Simulation summary

Formula & Symmetry & Theory & Remark & Maximum zone-center phonon frequency (no LO-TO splitting) [1/cm] \\
\hline
NaLaTe2 & R-3m & optB88-vdW & without LO-TO splitting & 166 \\